Calculations on the (010) surface of Sr4Ca3Au2 (C2/m) (6.2 Å film) with r2SCAN+D4 yield a N(E) within ~0.2 eV of E<sub>F</sub> of 0.942 states/eV per atom.
With DFT-LDA, we obtain for indium substituting for aluminum (In<sub>Al</sub>) in Rh2O3(II)-type Al<sub>2</sub>O<sub>3</sub> (substitution level 1/16) (remark: doubtful: it includes the strain energy of another functional's geometry) a substitution energy of 4.80 eV.
With r2SCAN+SOC, we obtain for cubic RhMoTaTi(110) surface (F-43m) (film thickness 8.8 Å) a work function of 4.59 eV.
Calculations on a neutral sulfur vacancy defect (Vac<sub>S</sub>) (site 1 of 2) in monoclinic PtLa<sub>4</sub>SeS<sub>2</sub> (P2/m) (32-atom supercell, referenced to the pure elements) with MACE-MPA-0 (machine-learned potential) yield a ΔE<sub>f</sub> of 4.76 eV.
Calculations on an ultrathin sheet of trigonal InAgP<sub>2</sub>Se<sub>6</sub> (P-31c) (1 ML) with HISS yield a theoretical direct band gap of 2.560 eV and a harmonic average of the effective mass of holes over crystal directions of 0.570 m₀.
Calculations on the (110) surface of V4Fe5Al (P4/mmm) (6.0 Å film) with DFT (PBEsol) yield a net magnetic moment μ of 0.05 μ_B/atom.
With DFT (PBEsol), we obtain for selenium substituting for tellurium (Se<sub>Te</sub>) (next to 4 Zn) in trigonal Zn<sub>2</sub>HgS<sub>2</sub>Te (P3m1) (substitution level 1/8) a substitution energy of -0.71 eV.
Calculations on ruthenium substituting for zinc (Ru<sub>Zn</sub>) in trirutile Ta<sub>2</sub>ZnO<sub>6</sub> (substitution level 1/4) with HSE06 hybrid DFT yield a theoretical widest DOS gap near the Fermi level E<sub>F</sub> of 2.098 eV and a theoretical energy of the lowest unoccupied state relative to the highest occupied state of 2.098 eV. In experiments on undoped Ta2ZnO6 (Pbcn), the band gap is 4.36 eV.
Calculations on hexagonal CoMnGe (P-62m) with DFT (PBEsol) yield a N(E) within ~0.2 eV of E<sub>F</sub> of 0.596 states/eV per atom, a near-E<sub>F</sub> spin polarization of -22.68 %, an isotropic shear modulus μ (Hill approximation) of 62.88 GPa, a Hill Young's modulus E<sub>H</sub> of 168.1 GPa, a c<sub>11</sub> of 241.0 GPa and a c<sub>12</sub> of 107.4 GPa.
With DFT-LDA, we obtain for a neutral hydrogen vacancy defect (Vac<sub>H</sub>) (site 3 of 3) in orthorhombic NaH<sub>3</sub>O<sub>2</sub> (Pbca) (48-atom supercell, referenced to the pure elements) (remark: doubtful: it includes the strain energy of another functional's geometry) a ΔE<sub>f</sub> of 3.55 eV.
With HSE06 hybrid DFT, we obtain for orthorhombic MgBeGe<sub>2</sub>N<sub>4</sub> (Ama2) (remark: doubtful: two programs disagree under PBEsol) a heat of formation of -0.56 eV atom⁻¹.
Calculations on Sc2CoRh3Sn2 (Fmmm) with MACE-MPA-0 (machine-learned potential) yield a transverse elastic wave velocity in the polycrystal of 2.411 km/s and a Debye temperature from elastic constants of 317.2 K.